Simulation summary

When tetragonal Cs2HgO2 (001) on top of hexagonal WSe2 (0001) is calculated with r2SCAN+rVV10, the separation work is 0.228 J m-2, the minimum distance across the interface d_min is 3.69 angstrom and the interface dipole is -1.25 eV.